compound, space group, system, method, remark, result
Cd3BeS4, "I-42m, No. 121", -, DFT-r2SCAN, -, theoretical E_gap 2.15 eV
Pt4Mo5, "I4/mmm, No. 139", -, DFT-r2SCAN, -, unit-cell edge length a 8.418 Å; c lattice constant 3.889 Å
In2ZnBa5, -, "slab model of the (010) surface, roughly 7 angstroms thick, using the ordered phase's crystallographic axes", DFT (LDA), -, WF 2.40 eV
Ba5Ga2Al3Sn, P-6m2, "neutral Sn vacancy, 44-atom cell", DFT-r2SCAN, doubtful, DOS within ~0.4 eV of EF 0.342 states/eV per atom
Cu2GeS3, "Imm2, No. 44", "C on the S site (C_S) (next to 2 Cu and 2 Ge), sublattice concentration 1/15", DFT-HSE06, -, DOS within ~0.4 eV of EF 0.203 states/eV per atom
Mg6Pd2Cu, P-3m1, "(11-20) surface, 6.9 Å film", HSE12s, doubtful: it includes the strain energy of another functional's geometry, surface energy σ 0.88 J/m2
CuScSrTe3, "Cmcm, No. 63", "(110)-oriented surface, t_film = 4.0 Å", DFT-PBEsol, -, EA 3.89 eV
MgCd2Sn3O6, P1, "N substituting for O (next to 2 Cd and 2 Sn), 1 in 12", HSE06+D3(BJ), -, theoretical largest eigenvalue gap in the neighborhood of the Fermi level 1.559 eV; theoretical highest occupied to lowest unoccupied eigenvalue gap 0.472 eV; net spin magnetisation per cell 1 Bohr magnetons; highest spin moment of any atom 0.414 Bohr magnetons
KAsSeO6, P312, "neutral Se interstitial, 27-atom cell", DFT-r2SCAN, -, displacement d_max of the most displaced host atom 2.218 Å
Ca2Sr5, "C2/m, No. 12", "(010)-oriented surface, t_film = 8.7 Å", DFT-HSE06, doubtful: it includes the strain energy of another functional's geometry, surface energy σ 0.36 J/m2
A15 Cr3Pt, Pm-3n, -, DFT-r2SCAN, -, DOS within ~0.4 eV of EF 1.321 states/eV per atom
GaCuV2, "P21/m, No. 11", -, vdW-DF2, doubtful: it includes the strain energy of another functional's geometry, formation energy per atom 0.06 eV per atom
ordered Ag2Te0.5S2.5, "I4/m, No. 87", -, PET-OMat-S (machine-learned potential), -, volume 19.7 Å^3/atom
cubic SrTiO3, Pm-3m, "Ir substituting for Ti, 1 in 8", DFT-HSE06, doubtful: it includes the strain energy of another functional's geometry, substitution energy E_sub 8.19 eV
CoTeMoO6, -, "neutral O vacancy (V_O) (1-fold site) in a sheet, periodic cell with 36 atoms", DFT-PBEsol, not the ground state, net spin magnetisation per cell 10 Bohr magnetons; highest spin moment of any atom 2.429 Bohr magnetons
Ca2BiF, P21/c, "(001) surface, 13.8 Å film", DFT-r2SCAN, -, theoretical E_gap 1.46 eV